Simulation summary

We ran GGA-PBEsol on Cu at the Σ3 (112)[1-10] symmetric tilt grain boundary in fcc Rh (one solute atom per 0.71 nm²) (remark: the same calculation in r2SCAN missed its lab check) and found that its minimum segregation energy over all sites, relative to a substitutional site in bulk Rh (negative if bound) is -0.17 eV.